Calculated properties

compound & space group & case & functional & remark & result \\
\hline
loss of the CH$_{3}$C(O)CHC(CH$_{2}$)O ligand from adsorbed Rh(CH$_{3}$C(O)CHC(CH$_{2}$)O)(CO)$_{2}$, giving Rh(CO)$_{2}$* + CH$_{3}$C(O)CHC(CH$_{2}$)O*, on Rh(111) & - & - & harmonic transition-state theory on rev-vdW-DF2 & this method missed its lab check on barriers; a ligand is bound by another atom than usual; DFT didn't follow the whole path & log10 of the reverse rate constant in s⁻¹ at 300 °C, per site at unit coverages 8.1 \\
the aqueous conversion of [Cu(C8H4O4)(H2O)2]⁻ (T-shaped, singlet, ligand bound by 1 carboxyl O) to [Cu(C8H4O4)(H2O)3]⁻ (tetrahedral, singlet, ligand bound by 1 carboxyl O) & - & balanced by liquid water; ligand, in any protonation state: phthalate & PBE0-D3(BJ)/SMD//B3LYP-D4 with no outer waters & not checked against measurements & ΔG°(25 °C) 4.6 kJ/mol \\
substitutional Cl on the O site in amorphous Ga-Zn-O (Ga:Zn = 1:1) & - & charge +1, as a chloride ion, with Cl bonded to Zn at 2.30 Å, Ga at 2.56 Å, Zn at 2.77 Å & DFT (r2SCAN) & a learned potential made the glass & largest harmonic vibrational wavenumber with only the defect atoms free to move 249 cm⁻¹; net atomic charge of that Cl from Bader analysis -0.66 e \\
amorphous In-Zn oxide (In:Zn = 2:1) & - & O atom (bonded to 3 In and 1 Zn; 3.09 Å from the defect) at interstitial H (charge -1; as H on metal; nearest metals In at 1.9 Å, In at 2.0 Å, Zn at 2.9 Å, In at 3.1 Å and In at 3.1 Å) & LAK on r2SCAN geometries & such values missed their lab check; a learned potential made the glass; usually not the lowest form at this charge & C_Q (e²qQ/h) of ¹⁷O -1.92 MHz \\
Ta$_{4}$N$_{3}$ & I4/mmm & Pt substitutional on N (PtN), vacancy-ordered rock-salt structure, lowest-energy inequivalent site & DFT (r2SCAN) & not checked against measurements; the ideal crystal is unstable in this method & defect formation energy of dissolved Pt, chemical potentials set by bulk Pt and N$_{2}$ 6.74 eV \\
the gas-phase dissociation Mo(C2H4)(CO)3 → Mo(C2H4)(CO)2 + CO & - & - & CCSD(T)//ωB97X-D3(BJ) & not checked against measurements & bond dissociation energy at 0 K 1.84 eV \\
Ag(111) + 27.8 O/nm² (adsorbed on the bare surface) & - & removal of one surface atom as Ag(g), simulation cell with a 0.86 nm² cross-section parallel to the surface & rev-vdW-DF2//r2SCAN+rVV10 & not checked against measurements; a rebuilt layer, which a real surface needn't reach; an upper bound; the slab may be too thin & energy required for removal at the least strongly held site found, any ligands being taken from the surface 2.85 eV \\
Pd(111) + 22.9 O/nm² (adsorbed on the bare surface) & - & reaction H2O(g) → O(surface) + H2(g), simulation cell with a 0.79 nm² cross-section parallel to the surface & rev-vdW-DF2//r2SCAN+rVV10 & r2SCAN+rVV10 missed its lab check; a rebuilt layer, which a real surface needn't reach; its electronic state is in doubt; r2SCAN+rVV10's magnetism here may be an artefact & integral reaction energy at this coverage, averaged from zero coverage 1.64 eV \\
Ge(001)-(2×1):H surface, apart from the reacting sites & - & reaction Ge2H6(g) → GeH3* + GeH3* (dissociative adsorption; GeH3 goes to the Ge atom and GeH3 to the Ga atom) at the two atoms of one dimer (bare Ge and bare Ga), cell cross-section 2.56 nm² parallel to the surface & r2SCAN+rVV10 & - & d(Ge–Ge) at the TS (bond formed) 2.67 angstrom; R(Ge-Ga) in the transition-state geometry, new bond 3.05 angstrom; R(Ge-Ge) in the transition-state geometry, bond broken 2.61 angstrom; lower bound on ν$_{imag}$ at the transition state 174 cm⁻¹ \\
non-crystalline In–Ga–Zn oxide with [In]:[Ga]:[Zn] = 2:3:1 & - & O atom (neighbours Ga at 1.91 Å (which has 4 O), In at 2.10 Å (5 O), In at 2.17 Å (6 O), Zn at 2.19 Å (5 O); 2.64 Å from the defect) at an O vacancy holding one H (charge -1; as H on metal; the missing O was bonded to 1 In, 2 Ga and 1 Zn; nearest metals Ga at 1.6 Å, Ga at 1.8 Å, Zn at 2.5 Å, In at 2.8 Å and Ga at 3.3 Å) & DFT (r2SCAN) & not checked against measurements; a learned potential made the glass; metals trap two of the electrons, and in HSE06 such forms are almost never as stable as charge +1; without the cell's charged background, about 0.2 eV higher per unit of positive charge; with the core hole its sign may differ & O 1s binding energy shift in the initial-state approximation, relative to the O mean in the pristine film -0.82 eV; initial-state O 1s core-level binding energy shift relative to the same atom in the defect-free structure -1.09 eV \\
amorphous Ga$_{2}$O$_{3}$ (a-Ga$_{2}$O$_{3}$) & - & O atom (bonded to 3 Ga; 2.71 Å from the defect) (the higher in coupling of 2 such) at interstitial H (charge -1; as H on metal; nearest metals Ga at 1.6 Å, Ga at 2.3 Å, Ga at 3.0 Å, Ga at 3.1 Å and Ga at 3.2 Å) & HSE06 on r2SCAN geometries & such values missed their lab check; a learned potential made the glass; usually not the lowest form at this charge & C_Q (e²qQ/h) of ¹⁷O 6.86 MHz \\
hafnium mononitride & Fm$\bar{3}$m & freestanding nanowire (growth direction [110], diameter 0.8 nm), 14 atoms/cell, cell formula Hf$_{7}$N$_{7}$ & DFT (r2SCAN) & not checked against measurements; magnetic here, unlike the bulk, perhaps spuriously & per-atom excess energy E$_{exc}$ vs. bulk (0 K) 0.919 eV/atom; surface excess energy based on nominal area at 0 K 2.57 J/m2 \\